DFT results

HSE06 run on Mg4La4CdHg3In4 (space group P-43m) finished: formation energy = -0.48 eV per atom